First-principles data

Formula  Symmetry  Case  Functional  Remark  Result
Ru(0001) (clean surface)  -  reaction Ru(tmm)(CO)3 → Ru(tmm)(CO)2* + CO* (Ru(tmm)(CO)3 = tricarbonyl(trimethylenemethane)ruthenium) at a full inhibitor layer of trimethylamine (bound by NMe3 → C3H8N* + ½ H2; 3.2 per nm²), 1.57 nm² cell, gas at 10 Pa  transition-state theory on r2SCAN+rVV10  not checked against measurements; from a constrained structure, not a true saddle; other bonds change too; the inhibitors move aside, over an unknown barrier; the top may be a constrained point on the way into the layer; with estimated vibrations  log₁₀ of the net reaction rate per surface site (s⁻¹) at 150 °C, side reactions ignored -7.8; log₁₀ of the net reaction rate per surface site (s⁻¹) at 250 °C, side reactions ignored -6.5; log₁₀ of the net reaction rate per surface site (s⁻¹) at 350 °C, side reactions ignored -5.6
a-Si3N4 slab terminated by NH2 (4.3 nm⁻²) and NH (4.3 nm⁻²)  -  reaction [C5H7O2]* + HfCl4 → Cl* + [C5H7O2]HfCl3 at a full inhibitor layer of acetylacetone (enol) (bound by Hacac + NH2* → C5H7O2* + NH3; 3.4 per nm²), less one molecule per cell,, 1.16 nm² cell  optB88-vdW//r2SCAN+rVV10  not checked against measurements; its edge-sharing tetrahedra may be unusually reactive; one patch of a glass that a learned potential made; the slab has a lower form  adsorbed-product state energy with respect to the isolated reactants -0.51 eV
the aqueous oxidation of the Si-H bond of Si-H at a corner of a ten-atom cage cut from silicon and capped with H, as on a (111) face (a cluster model of silicon) by HO2⁻  -  3 further explicit waters, etchant at 1 mol/L, multistep oxidation  ωB97M-V/C-PCM//B3LYP-D4  this method missed its lab check  Gibbs free energy of the reactant complex relative to the separated reactants at 25 °C 27.7 kJ mol⁻¹; first transition-state free energy referenced to the reactants at infinite separation (silicon–oxygen bond formation, 25 °C) 30.8 kJ mol⁻¹; ΔG_IM relative to the sum of the isolated reactants (adduct intermediate, T = 25 °C) 11.6 kJ mol⁻¹; Gibbs energy ΔG of the post-reactive complex relative to the reactants at infinite separation (25 °C) -410.8 kJ mol⁻¹
HfO2 (polar orthorhombic, Pca2_1) co-doped with La on 12.5% and Ti on 6.25% of cation sites, with charge-compensating vacancies on 3.12% of the O sublattice  -  stress-free, one quasi-random Hf26La4Ti2O62 cell, uniform polarization reversal with the polar and spacer layers swapping roles  GGA-PBEsol  the same calculation in r2SCAN+rVV10 missed its lab check; the polar phase is strongly distorted; probably an upper bound; real films switch at far lower fields  intrinsic coercive field from the maximum slope of the switching path, forward 8.0 MV/cm; intrinsic E_c from the steepest slope of the path (backward) 2.2 MV/cm
S on Te's site in free-standing monolayer 2H-MoTe2  -  -  r2SCAN+rVV10  a lower bound, as the guest's own compounds aren't counted; not checked against measurements  zero-charge defect formation energy, molybdenum-rich growth conditions, α phase of sulfur as reference -1.28 eV; zero-charge defect formation energy, tellurium-rich growth conditions, α phase of sulfur as reference -0.94 eV
rock salt GaN with Mg on 25% of the cation sites and Hf on 25% of the cation sites  -  stress-free, one quasi-random Ga24Mg12Hf12N48 cell  r2SCAN+rVV10  -  average Bader charge of Ga 1.70 e; average Bader charge of Hf 2.42 e; average Bader charge of Mg 1.72 e; average Bader charge of N -1.88 e
RuCpEt(CO)2 adsorbed on amorphous SiO2 with 4.1 Si-CH3 per nm²  -  coverage 0.69 per nm², intact  RPBE-D3//r2SCAN+rVV10  not checked against measurements; one small patch, and a learned potential made the glass  binding energy to the surface (negative if bound) -0.60 eV
the reaction CH2CNH* → CH2CN* + H* on Ni/Si-terminated NiSi(111)  -  -  optB88-vdW//rev-vdW-DF2  the same calculation in rev-vdW-DF2 missed its lab check; the surface itself rearranges  activation barrier relative to the adsorbed reactant 1.44 eV; transition-state energy relative to the gas-phase reactant -1.17 eV
4H-SiC  -  F-on-C substitution, on the hexagonal site of C, net spin 1 μB at charge 0 and 0 μB at charge -1, in a metastable form at charge 0  HISS  such values missed their lab check  vertical excitation energy from the defect level to the CBM, initial charge state -1 0.95 eV; photon energy of vertical emission on hole capture at charge -1, if radiative 2.74 eV
InGaZnO4  P2/m  Ir on Ga's site, Ga and Zn ordered in rows, charge +1, spin 1/2, about Cs symmetry  DD-PBE0 on HSE06 geometries  -  total net spin on gallium atoms 0.02 electrons; total net spin on indium atoms 0.00 electrons; total net spin on iridium atoms 0.65 electrons; total net spin on oxygen atoms 0.31 electrons; total net spin on zinc atoms 0.01 electrons
HfN  Fm-3m  dissolved Ru, rich limits set by the pure elements or spontaneous vacancies, ignoring other compounds  RPBE on r2SCAN geometries  the same calculation in r2SCAN missed its lab check; this route is in doubt  equilibrium activation energy Q for diffusion via Hf vacancies in the Hf-rich limit, measured from its lowest-energy site 3.26 eV; Q (V_Hf mechanism, equilibrium, N-rich, from the most stable site) 2.50 eV
surface reaction CHCHC(O)CHCCHC_ads → CCHCCHCO_ads + C2H2_ads over Ni(111)  -  -  rev-vdW-DF2  -  breaking C–C bond length in the transition state 1.92 angstrom; imaginary frequency of the transition state (magnitude, rigid slab) 384 cm^-1; q_Bader(ads) at the TS -1.50 e; zero-point energy correction to the forward activation energy -0.05 eV
BaPt  P63/mmc  r2SCAN structure  LAK  -  ρ₀λ product along a (constant mean free path approximation) 49.5 ×10⁻¹⁶ Ω m²; ρ₀λ product along c (constant mean free path approximation) 42.9 ×10⁻¹⁶ Ω m²; ρλ product (constant mean free path, from the direction-averaged conductivity) 47.1 ×10⁻¹⁶ Ω m²
parallel bilayer of InSe with its upper layer shifted 5/12 of the cell's long diagonal from AbbA AbbA stacking  -  at +4% biaxial strain, sites lettered from the bottom, anions in capitals, AbbA BccB is at 1/3  r2SCAN+rVV10  not checked against measurements  relative stacking energy (AbbA BccB set to zero) 14.65 meV per unit cell; interlayer spacing d (between the facing atomic planes) 3.115 angstrom; electrostatic potential jump from the vacuum below to the vacuum above 18.4 mV
gaseous AlMe2(iBu)⁻  -  doublet, anion of: isobutyldimethylaluminium  ωB97X-D3(BJ)  the ion is at best metastable  zero-point energy correction 5.203 eV
gaseous Mo(MeCp)(CO)2  -  name: dicarbonyl(methylcyclopentadienyl)molybdenum  ωB97M-V without VV10//ωB97X-D3(BJ)  -  μ_tot 3.91 D
O adatom on bare GaN(10-10)  -  -  GGA-PBEsol  the same calculation in r2SCAN+rVV10 missed its lab check on barriers; the program warned about an electronic state  adatom migration barrier for hopping in the most favorable direction 1.221 eV
HfO2(-111) (monoclinic, hydroxylated, 2.3 terminal OH nm⁻² + 2.3 bridging OH nm⁻²)  -  Ti atom (bonded to 4 Cl, and to O of the surface) of intact adsorbed TiCl4, coverage 0.76 per nm²  r2SCAN ΔSCF on r2SCAN+rVV10 geometries  its lab check passed, but had no case like this; its calibration, in a metal, may not carry over; a bond of the surface opens; less sure, as electrons probably drifted into a level that the hole pulls down; less sure for a transition metal in a compound  Ti 2p3/2 XPS peak position on a binding-energy scale zeroed at the adsorbate-free surface's vacuum level and calibrated with one measured line 463.06 eV
amorphous In-Ga oxide (In:Ga = 1:1)  -  Ga atom (neighbours O at 1.82, 1.85, 1.86 and 1.87 Å; nearest metal Ga at 3.05 Å; 4.58 Å from the defect) at an O vacancy (charge +1; the missing O was bonded to 3 Ga; nearest metals Ga at 1.8 Å, Ga at 2.0 Å, Ga at 2.5 Å, In at 3.4 Å and Ga at 3.9 Å)  HSE06 on r2SCAN geometries  a learned potential made the glass; it may ionize in a larger cell; this form is never the stable one in HSE06  s-projected atomic spin population (PAW sphere) 0.006 electrons; l = 1 projected spin population in the atom's PAW augmentation sphere 0.005 electrons; spin-up minus spin-down d occupation in the atom's PAW sphere 0.001 electrons
Si32P4O74 supercell representing PSG with Si/P = 8  -  reaction P-O + H2 → P-H + H-O of one molecule with one P-O bond, at one 1.58 Å bond picked for a low product, with the attacked P bonded to 4 O, and the leaving O to 1 P and 1 Si at an angle of 147° to the bond  r2SCAN+rVV10  this method missed its lab check on reaction energies; the glass is a bond-switching model  energy of reaction from the separated gas molecule and glass, negative when energetically favored -0.14 eV
gas-phase oxidative addition Rh(C2H4)Cp + SiH2Cl2 → RhH(SiHCl2)(C2H4)Cp  -  -  ωB97X-D3(BJ)  -  molar reaction entropy Δ_rS at T = 298 K and p = 1 bar -177.9 J/(mol K); ZPE correction to ΔH_rxn 9.2 kJ mol⁻¹
gas-phase reaction Zr(OEt)4 → ZrH(OEt)3 + MeCHO  -  -  r2SCAN-D4//PBE0-D3(BJ)  not checked against measurements  reaction enthalpy at 298 K 231.1 kJ mol⁻¹
wurtzite Al0.67Sc0.33N with Mg on 8.33% of the cation sites and O on 8.33% of the anion sites  -  stress-free, one quasi-random Al28Sc16Mg4N44O4 cell, single domain  LDA  not checked against measurements  C11 292 GPa; C12 160 GPa; C13 139 GPa; C33 160 GPa; C44 104 GPa
Si(100)-(2×1), with one OH and one H on each dimer, and every OH on the same side of the row, after replacing 0.8 OH per nm² by Cl  -  reaction OH(surface) + HCl(g) → Cl(surface) + H2O(g), 1.18 nm² cell  rev-vdW-DF2//r2SCAN+rVV10  r2SCAN+rVV10 missed its lab check on metals  mean energy of reaction for building up this coverage from zero -0.21 eV
amorphous HfO2 film with Ti3AlC(001) top and bottom electrodes  -  interface 1  LAK  one small model of the interface; the same calculation in HSE06 failed its lab check on electron barriers  hole injection barrier from the electrode Fermi level into the oxide valence band 3.65 eV
amorphous In-Ga-Zn oxide (In:Ga:Zn = 2:1:1)  -  In atom (bonded to 5 O; 3.50 Å from the defect) at an O vacancy holding two H (charge 0; as two H on metals; the missing O was bonded to 2 In and 2 Zn; nearest metals Zn at 2.0 Å, In at 2.1 Å, In at 2.2 Å, Zn at 2.5 Å and Zn at 3.4 Å)  r²SCAN  such values missed their lab check, which had only other elements; a learned potential made the glass; the sign means little, as η is near 1  ¹¹⁵In NMR quadrupolar coupling parameter C_Q -163 MHz; EFG asymmetry parameter η 0.93
RuAl  Pm-3m  under a constant hydrostatic pressure of 4 GPa, in shear on (110) along [001], other stresses relaxed, stress and strain counted from the hydrostatic state  r²SCAN  run without spin, though a magnetic state lies lower at the highest stress; past the first instability in r2SCAN  ΔH_strain at 21% shear strain 208.5 meV per atom; ΔH_strain at 24.5% shear strain 264.4 meV per atom; ΔH_strain at 28% shear strain 319.1 meV per atom; ΔH_strain at 31.5% shear strain 372.6 meV per atom
amorphous In-Zn oxide (In:Zn = 1:3)  -  Zn atom (bonded to 4 O at 1.88 to 2.10 Å), defect-free, quenched sample 3  LAK on r2SCAN geometries  such values missed their lab check; a learned potential made the glass  ⁶⁷Zn quadrupolar coupling constant C_Q -25.3 MHz
BAs  F-43m  antiphase boundary on (110), after sliding sideways from the ideal structure, under 3% compressive strain along the plane's normal, counting the work against that constant stress, repeated every 30 Å  r²SCAN  not checked against measurements  theoretical band gap of the perfect crystal 1.073 eV
reaction RhF6(g) + 2 (CH3)2NNH2(g) → Rh(s) + 2 CH3NCH2(g) + N2(g) + 6 HF(g)  -  -  ωB97M-V with measured sublimation enthalpies  this method missed its lab check  Δ_rH(298 K) -10.24 eV
gas-phase abstraction Ir(EtCp)(cod) + OH → Ir(cyclo[C(CH2CH2)CHCHCHCH])(cod) + H2O  -  cod: 1,5-cyclooctadiene  ωB97X-D3(BJ)  -  net atomic charge of Ir in the first product by Hirshfeld partitioning 0.19 e; length of the newly formed O–H bond in the second product 0.96 angstrom; O–H Mayer bond order in the second product (new bond) 1.00; Hirshfeld charge at the O center of the second product -0.33 e
gas-phase reaction CrCl2 → CrCl + Cl  -  -  PBE0-D3(BJ)  -  r(Cr-Cl), leaving ligand, reactant geometry 2.167 angstrom; total Mayer-Wiberg bond order to the leaving ligand 0.77; relaxed force constant (1/compliance constant) of the scissile bond 229 N/m; total Bader charge of the departing ligand in the reactant complex -0.64 e; vertical electronic dissociation energy (unrelaxed fragments) 369 kJ mol⁻¹